Simulation summary

formula  space group  functional  remark  bulk elastic modulus [GPa]
Nb₂VFe₃Ir₃Ni₃  P1̄  PBEsol  doubtful  254